Calculated properties

Al4CuNiCo2 (space group Amm2)
functional: vdW-DF3-opt1
density of states within about 0.2 eV of the Fermi level: 0.493 states/eV per atom

Ir8Ni (space group I4/mmm)
functional: HSEsol+SOC
density of states within about 0.2 eV of the Fermi level: 0.854 states/eV per atom

GaCo2Fe (space group Fm-3m), pressure: 4.5 GPa
functional: r2SCAN meta-GGA
density of states within about 0.2 eV of the Fermi level: 0.340 states/eV per atom
mean Fermi velocity: 5.456 10⁵ m/s
spin polarisation near the Fermi level: 7.52 %
largest spin moment on one atom: 2.896 μB

NiCd6 (space group R-3m)
functional: DFT-LDA
density of states within about 0.2 eV of the Fermi level: 0.295 states/eV per atom

Zn5Gd (space group P6/mmm)
functional: BEEF-vdW
density of states within about 0.2 eV of the Fermi level: 0.421 states/eV per atom
spin polarisation near the Fermi level: -12.90 %
largest spin moment on one atom: 6.763 μB

Nb5W4 (space group P-3m1)
functional: r2SCAN meta-GGA
density of states within about 0.2 eV of the Fermi level: 0.715 states/eV per atom

Pt5W (space group P4/mmm), pressure: 4 GPa
functional: r2SCAN meta-GGA
density of states within about 0.2 eV of the Fermi level: 1.126 states/eV per atom

InPd3Ag3Sb (space group Imm2), (010) in-plane biaxial strain of -2.4%
functional: r2SCAN meta-GGA
density of states within about 0.2 eV of the Fermi level: 0.364 states/eV per atom
energy relative to the unstrained cell: 12.54 meV/atom
mean in-plane stress, positive in tension: -4.866 GPa